First-principles data

* S at the symmetric [1-210] tilt grain boundary with (20-21) boundary plane in hcp Ru, 0.72 nm² per solute atom: PBEsol (remark: the same calculation in r2SCAN missed its lab check) E_seg at the most favorable segregation site, relative to a substitutional site in bulk Ru (negative if bound) -1.59 eV